Simulation summary

At the HSE level, Mn on Zn's site in wurtzite ZnO [P63mc] (charge 0, spin 5/2, about C3v symmetry, nucleus: Zn with 4 O at 1.97 to 1.98 Å, 3.22 Å from the atom with the most spin, mean of 3 alike) shows a quadrupole coupling eQVzz/h of ⁶⁷Zn of 2.10 MHz, a field-gradient asymmetry η of 0.61, a net spin on the atom (in its Voronoi cell) of 0.003 electrons and a net d spin on the atom (in its PAW sphere) of 0.001 electrons.
At the DD-PBE0 on HSE06 geometries level, a complex of a lithium-for-aluminum substitution and a zinc-for-aluminum substitution in wurtzite AlN (charge 0, spin 3/2, about Cs symmetry, nucleus: Zn with 4 N at 1.98 to 2.04 Å, part of the defect, 3.78 Å from the atom with the most spin) shows a quadrupole coupling eQVzz/h of ⁶⁷Zn of 23.4 MHz and a net spin on the atom (in its Voronoi cell) of 0.040 electrons.